First-principles data

the reaction CH3CH2OH* → CH2CH2OH* + H* on Mo(110) precovered with 10.7 O per nm² (1.12 nm² cell) was studied in harmonic transition-state theory on optB88-vdW//rev-vdW-DF2 (remark: the same calculation in rev-vdW-DF2 missed its lab check on clean surfaces' barriers; the layer rearranges into a lower form than its reference; the layer has a lower arrangement that the search missed; the layer rearranges into a higher form than its reference, and a lower one may exist), where its base-10 logarithm of the per-site reverse rate constant in s⁻¹ at 300 °C and unit coverages equals 4.7.